Calculated properties

At the r2SCAN meta-GGA level, Nb4W2Mo3(11-20) surface [P-3m1, no. 164] shows a surface energy of 2.86 J/m2.
At the r2SCAN meta-GGA level, the (010) surface of BiTaO4 [Pnna] (remark: may be polar) shows a surface energy of 1.56 J/m2.
According to r²SCAN+rVV10, InBi2Te [P4/mmm, no. 123] has an incompressibility of 50 GPa.
According to r2SCAN meta-GGA, the (10-1) surface of ZnSnSbP [Cc] has a surface energy of 0.55 J/m2.